First-principles data

Formula	Space group	System	Functional	Remark	Result
cubic diamond (C)	-	native carbon interstitial, spin magnetic moments of 1 and 0 μB in charge states -1 and -2, respectively, metastable in charge state -1	r2SCAN	one charge would lose its carrier to a band	total mass-weighted distortion ΔQ (-1/-2) 0.29 amu^½ Å; maximum atomic displacement between charge states -1 and -2 0.04 Å
InGaZnO4	P2/m	Zn on Ga's site next to a vacancy of Ga, with its cations ordered, net spin 4 μB at charge +2 and 3 μB at charge +1	HISS	the same atoms are lower as another defect	total mass-weighted distortion ΔQ (+2/+1) 4.57 amu^½ Å; maximum atomic displacement between charge states +2 and +1 0.30 Å
3C-SiC	F$\bar{4}$3m, no. 216	substitutional gold impurity at the silicon site, overall spin moment 1 μB when the defect charge is +2, 2 μB when it is +1	DD-r²SCAN	-	total mass-weighted distortion ΔQ (+2/+1) 0.66 amu^½ Å; maximum atomic displacement between charge states +2 and +1 0.05 Å
diamond cubic Si	Fd-3m	Sb on Si's site next to interstitial Si, net spin 1 μB at charge +2 and 0 μB at charge +1	DD-r²SCAN	it has rearranged away from the named sites; the pair isn't bound at some charges	total mass-weighted distortion ΔQ (+2/+1) 2.05 amu^½ Å; maximum atomic displacement between charge states +2 and +1 0.31 Å
2H-AlN	-	oxygen in an interstitial position, spin magnetic moments of 1 and 0 μB in charge states -1 and -2, respectively, metastable in charge state -2	HSE06	one charge is never the lowest (negative U)	total mass-weighted distortion ΔQ (-1/-2) 3.28 amu^½ Å; maximum atomic displacement between charge states -1 and -2 0.62 Å
diamond-cubic Ge	Fd$\bar{3}$m, no. 227	substitutional arsenic dopant neighboring a substitutional phosphorus dopant, overall spin moment 0 μB when the defect charge is +2, 1 μB when it is +1	HISS	the pair isn't bound at some charges	total mass-weighted distortion ΔQ (+2/+1) 3.27 amu^½ Å; maximum atomic displacement between charge states +2 and +1 0.23 Å
interstitial H near the interface of Hf$_{0.5}$Zr$_{0.5}$O$_{2}$/SiO$_{2}$ on Si(001)	-	interface 2 (first one between SiO$_{2}$ and Hf$_{0.5}$Zr$_{0.5}$O$_{2}$), 0.6 Å into a-SiO$_{2}$, bonded to 1 O (charge +1) or 1 Hf (charge -1)	HSE06	one site in one model; one charge is only metastable; the H stays a proton, with its electrons on the stack's own atoms; this method missed its lab check; includes rebonding	mass-weighted distortion ΔQ (+1/0) 11.8 amu^½ Å
bixbyite In2O3	Ia-3	Ca on In's site, on the In site with 6 O neighbours at a mean 2.18 Å, net spin 1 μB at charge 0 and 0 μB at charge -1	DD-r²SCAN	the same atoms are lower as another defect	total mass-weighted distortion ΔQ (0/-1) 3.38 amu^½ Å; maximum atomic displacement between charge states 0 and -1 0.26 Å
cubic Y$_{2}$O$_{3}$	-	substitutional hafnium impurity at the yttrium site, Y site type: 6 × O at mean 2.28 Å, spin polarization 0 μB at q = +1 and 1 μB at q = 0, metastable minimum used for q = +1	r2SCAN	-	total mass-weighted distortion ΔQ (+1/0) 2.79 amu^½ Å; maximum atomic displacement between charge states +1 and 0 0.14 Å
2H-WSe$_{2}$	-	selenium monovacancy, overall spin moment 0 μB when the defect charge is 0, 1 μB when it is -1	HSE06	-	total mass-weighted distortion ΔQ (0/-1) 2.26 amu^½ Å; maximum atomic displacement between charge states 0 and -1 0.09 Å
Ga interstitial near the interface of noncrystalline SiO$_{2}$ on noncrystalline InGaZnO$_{4}$ (model 2)	-	0.9 Å into amorphous InGaZnO$_{4}$ from interface 2, bonded to 5 O at charge +3 and to 3 O + 1 Si at charge +1	HSE06	one site in one model; one charge is only metastable; the glass itself may hold the carrier; includes a wider rearrangement of the stack; not converged with the cell's size; an unsure charge correction; this method missed its lab check; includes rebonding	mass-weighted distortion ΔQ (+3/+1) 26.6 amu^½ Å
hexagonal GaN	-	substitutional oxygen impurity at the nitrogen site neighboring a nitrogen monovacancy, overall spin moment 1 μB when the defect charge is +1, 0 μB when it is 0	DD-r²SCAN	-	total mass-weighted distortion ΔQ (+1/0) 2.88 amu^½ Å; maximum atomic displacement between charge states +1 and 0 0.16 Å
B1 MgO	-	substitutional rhenium impurity at the magnesium site, overall spin moment 2 μB when the defect charge is +3, 3 μB when it is +2	HISS	-	total mass-weighted distortion ΔQ (+3/+2) 1.06 amu^½ Å; maximum atomic displacement between charge states +3 and +2 0.09 Å
H interstitial near the interface between HfO$_{2}$ and In-terminated InAs(001)	-	6.2 Å into the InAs from interface 1, the upper cation-terminated (001) face of InAs against HfO2, bonded to 1 As at charge +1, bonded to 1 In at charge -1	HSE06	one site in one model; one charge is only metastable; its depth differs with its charge; this method missed its lab check; includes rebonding	mass-weighted distortion ΔQ (+1/-1) 12.6 amu^½ Å
quartz (SiO$_{2}$)	P3$_{2}$21, no. 154	substitutional carbon impurity at the silicon site neighboring a substitutional fluorine impurity at the oxygen site, spin magnetic moments of 0 and 1 μB in charge states +1 and 0, respectively, metastable in charge state 0	HSE06	-	total mass-weighted distortion ΔQ (+1/0) 2.59 amu^½ Å; maximum atomic displacement between charge states +1 and 0 0.19 Å
oxygen vacancy near the a-La$_{2}$O$_{3}$/a-HfO$_{2}$ interface	-	d = 0.4 Å from interface 2 into a-HfO$_{2}$, first shell 3 Hf / 1 La	HSE06	one site in one model; not converged with the cell's size; a lower structure may be missing; this method missed its lab check; includes rebonding	mass-weighted distortion ΔQ (+2/0) 22.6 amu^½ Å